At the transition-state theory on r2SCAN+rVV10 (no better than guessing on published processes) level, the initial uptake of bis(acetylacetonato)dioxomolybdenum with no inhibitor on Si(100)-(2×1), with one H on each dimer atom versus amorphous Si3N4 with 4.3 NH2 and 4.3 NH per nm² (precursor at 10 Pa) (remark: this method missed its lab check on sticking probabilities; first steps on ideal surfaces, not a film's selectivity; one patch of a glass that a learned potential made; the limits are for a further step that takes 1 s or no time; the slab has a lower form; this approach missed its lab check on selectivity; uptake on Si3N4 may be too low) shows a lower bound for the base-10 logarithm of the ratio of uptake rates on H-passivated Si versus Si3N4 at 350 °C of -4.4 and an upper bound of log₁₀ of the uptake rate on hydrogen-terminated silicon relative to Si3N4 at 350 °C of -2.7.